Calculated properties

| Formula | Symmetry | System | Method | Remark | Result |
|---|---|---|---|---|---|
| PdSi | Pnma | free-standing 0.97 nm diameter [100] nanowire, 28-atom Pd14Si14 repeat unit | RPBE on rescaled r2SCAN geometries | not checked against measurements; partly reconstructed from the ideal cut | energy ΔE above the bulk crystalline phase (T = 0 K) 0.391 eV/atom; effective surface energy γ_eff at 0 K (excess energy per nominal area) 1.00 J/m2 |
| OsSi | Pm-3m | free-standing 1.87 nm thick (110) film, 9-layer slab | RPBE on rescaled r2SCAN geometries | not checked against measurements | energy ΔE above the bulk crystalline phase (T = 0 K) 0.139 eV/atom; effective surface energy γ_eff at 0 K (excess energy per nominal area) 1.60 J/m2 |
| OsAl | Pm-3m | free-standing 4.03 nm thick (110) film, 19-layer slab | r2SCAN meta-GGA | not checked against measurements | energy ΔE above the bulk crystalline phase (T = 0 K) 0.110 eV/atom; effective surface energy γ_eff at 0 K (excess energy per nominal area) 2.64 J/m2 |
| HfN | Fm-3m | free-standing 1.35 nm thick (100) film, 6 atomic layers | PBEsol on rescaled r2SCAN geometries | not checked against measurements | energy ΔE above the bulk crystalline phase (T = 0 K) 0.178 eV/atom; effective surface energy γ_eff at 0 K (excess energy per nominal area) 1.70 J/m2 |
| AuAl2 | Fm-3m | free-standing 1.16 nm diameter [110] nanowire, 25-atom Al16Au9 repeat unit | PBEsol on rescaled r2SCAN geometries | not checked against measurements | per-atom excess energy E_exc vs. bulk (0 K, extra atoms vs. Au metal) 0.490 eV/atom; nominal-area surface energy γ (0 K, excess atoms at the chemical potential of bulk Au metal) 1.27 J/m2 |
| Ti | P6_3/mmc | free-standing 1.03 nm diameter [2-1-10] nanowire, 14 atoms per unit cell | r2SCAN meta-GGA | not checked against measurements; magnetic here, unlike the bulk, perhaps spuriously | energy ΔE above the bulk crystalline phase (T = 0 K) 0.887 eV/atom; effective surface energy γ_eff at 0 K (excess energy per nominal area) 2.11 J/m2 |
| Al2Sc | Fd-3m | free-standing 0.8 nm diameter [110] nanowire, 15-atom Al10Sc5 repeat unit | r2SCAN meta-GGA | not checked against measurements; magnetic here, unlike the bulk, perhaps spuriously | energy ΔE above the bulk crystalline phase (T = 0 K) 0.929 eV/atom; effective surface energy γ_eff at 0 K (excess energy per nominal area) 1.66 J/m2 |
| TaSi2 | P6_222 | free-standing 1.13 nm thick (10-11) film, 29-layer slab, Si-terminated on both sides, outermost Si–Si interlayer spacing 0.67 Å before relaxation | PBEsol on rescaled r2SCAN geometries | not checked against measurements | per-atom excess energy E_exc vs. bulk (0 K, extra atoms vs. diamond Si) 0.346 eV/atom; E_excess/A_nominal at 0 K (surplus atoms vs. diamond Si) 2.18 J/m2 |